monoclinic Ag5Cu in Cm, (010) face, 8.5 Å film | N12 | work function Φ 3.85 eV